First-principles data

| Formula | Space group | System | Functional | Remark | Result | experiment |
|---|---|---|---|---|---|---|
| B19 RhMo | Pmma, #51 | uniaxially strained by +2.4% along [010] | HISS | - | electronic density of states near the Fermi level (within about 0.2 eV) 0.605 states/eV per atom; mean Fermi velocity ⟨v_F⟩ 6.238 10⁵ m/s; uniaxial stress (tension positive) 11.08 GPa | - |
| monoclinic MnAgO₂ | C2/m, #12 | ε_biax = +2% in the (100) plane | r2SCAN | not the ground state | electronic density of states near the Fermi level (within about 0.2 eV) 0.032 states/eV per atom; spin polarization around the Fermi energy 99.97 %; largest single-site spin moment (m_max) 3.506 μB; ΔE vs. the undeformed cell 6.278 meV atom⁻¹; ⟨σ_∥⟩ (tension positive) 4.061 GPa | - |
| CaCoSn | P4/nmm | - | LDA | - | electronic density of states near the Fermi level (within about 0.2 eV) 0.863 states/eV per atom; spin polarization around the Fermi energy 18.31 %; largest single-site spin moment (m_max) 0.399 μB | - |
| antiperovskite CuMn₃N | Pm-3m, #221 | - | r2SCAN+rVV10 | not the ground state | electronic density of states near the Fermi level (within about 0.2 eV) 0.284 states/eV per atom; spin polarization around the Fermi energy -6.00 %; largest single-site spin moment (m_max) 3.328 μB | CuMn3N (tetragonal, P4/mmm): ordered moment 2.85 μB (for Mn, Mn I and II sites, approximate) |
| tetragonal NiCo₄Sc₅ | P4/mmm, #123 | uniaxially strained by +2.4% along [100] | rMS-RPBEl | - | electronic density of states near the Fermi level (within about 0.2 eV) 0.440 states/eV per atom; spin polarization around the Fermi energy 26.70 %; largest single-site spin moment (m_max) 1.027 μB | - |
| CoAl5 | P4/mmm | - | r2SCAN+rVV10 | - | electronic density of states near the Fermi level (within about 0.2 eV) 0.370 states/eV per atom; Drude plasma energy ħω_p averaged over directions 6.615 eV; ω_p (basal plane) 7.122 eV; Drude ħω_p (c-axis component) 5.465 eV; ρ × λ (directional average) 9.974 10⁻¹⁶ Ω m²; (ρλ)_ab 8.810 10⁻¹⁶ Ω m² | - |
| cubic Al₂PtLi | Fm-3m, #225 | - | LDA | - | electronic density of states near the Fermi level (within about 0.2 eV) 0.238 states/eV per atom; mean Fermi velocity ⟨v_F⟩ 10.02 10⁵ m/s | - |
| Hf3B4 | Immm | - | LAK | - | electronic density of states near the Fermi level (within about 0.2 eV) 0.252 states/eV per atom | - |
| tetragonal PtNb₂ | I4/mcm, #140 | at 12 GPa | HSE06 | - | electronic density of states near the Fermi level (within about 0.2 eV) 0.669 states/eV per atom | - |
| orthorhombic ZrHfP₂S₂ | Imm2, #44 | - | HSE06 | - | electronic density of states near the Fermi level (within about 0.2 eV) 0.119 states/eV per atom | - |
| orthorhombic Bi₂In₂AuAg | F222, #22 | - | optB88-vdW | - | electronic density of states near the Fermi level (within about 0.2 eV) 0.412 states/eV per atom | - |
| hexagonal RhLi | P-6m2, #187 | - | HSE06 | - | electronic density of states near the Fermi level (within about 0.2 eV) 0.548 states/eV per atom | - |
| ScZrPSe | R3m | - | HSE06 | - | electronic density of states near the Fermi level (within about 0.2 eV) 0.201 states/eV per atom; mean Fermi velocity ⟨v_F⟩ 3.767 10⁵ m/s | - |
| trigonal Bi₂Ni₂LaBa | P-3m1, #164 | - | HSE06 | - | electronic density of states near the Fermi level (within about 0.2 eV) 0.304 states/eV per atom | - |
| Ta2CuAl5 | P4/mmm | on the lattice of Mo2CuAl5 | mBEEF | - | electronic density of states near the Fermi level (within about 0.2 eV) 0.540 states/eV per atom | - |
| LaCoP | I41md | - | HSE06 | - | electronic density of states near the Fermi level (within about 0.2 eV) 0.501 states/eV per atom | - |
| tetragonal Pd₂Ge | I4/mmm, #139 | - | MS0 | - | electronic density of states near the Fermi level (within about 0.2 eV) 0.299 states/eV per atom; mean Fermi velocity ⟨v_F⟩ 8.959 10⁵ m/s; energy per atom referenced to the P-62m structure 86.11 meV atom⁻¹ | - |
| Ti3Mn | Immm | - | LDA | - | electronic density of states near the Fermi level (within about 0.2 eV) 0.978 states/eV per atom; mean Fermi velocity ⟨v_F⟩ 2.786 10⁵ m/s | - |
| tetragonal Ir₆RuTi | P4/mmm, #123 | - | PBEsol | - | electronic density of states near the Fermi level (within about 0.2 eV) 0.825 states/eV per atom; Hill shear modulus 221.8 GPa; Young's modulus (Voigt–Reuss–Hill average) 548.7 GPa; elastic stiffness constant C11 670.6 GPa; elastic stiffness constant C12 132.7 GPa; elastic stiffness constant C13 238.6 GPa | - |
| hexagonal MnCo₄Fe | P6/mmm, #191 | uniaxially strained by +2.4% along [0001] | PBEsol+SOC | doubtful | electronic density of states near the Fermi level (within about 0.2 eV) 0.983 states/eV per atom; largest single-site spin moment (m_max) 2.940 μB; magnitude of the largest atomic orbital magnetic moment 0.046 μB | - |
| ZrAu2Zn | P4/mmm | - | HISS | - | electronic density of states near the Fermi level (within about 0.2 eV) 0.466 states/eV per atom; mean Fermi velocity ⟨v_F⟩ 7.311 10⁵ m/s | - |
| rhombohedral SnY₂C | R-3m, #166 | - | rMS-RPBEl | - | electronic density of states near the Fermi level (within about 0.2 eV) 0.298 states/eV per atom; mean Fermi velocity ⟨v_F⟩ 6.205 10⁵ m/s | - |
| MoNi2Si2 | P4/mbm | - | HSE06 | - | electronic density of states near the Fermi level (within about 0.2 eV) 0.098 states/eV per atom | - |
| orthorhombic InAu₄Lu | Cmmm, #65 | - | HSE03 | - | electronic density of states near the Fermi level (within about 0.2 eV) 0.282 states/eV per atom | - |